Simulation summary

Ti2V2CN (#6) was studied in PET-OMat-S (machine-learned potential), where its bulk modulus B_0 equals 210 GPa. Within hybrid DFT (HSE06), In2RhLi (#225) is found to have an atomic volume of 16.8 Å^3/atom. In5P3Sb2 (I-4m2) was studied in DFT (r2SCAN) (remark: without LO-TO splitting), where its highest-frequency Γ mode without LO–TO splitting equals 305 cm^-1. Within PET-OMat-S+D3(BJ) (machine-learned potential), PtSn2S3Se3 (#156) is found to have a heat of formation of -0.43 eV per atom.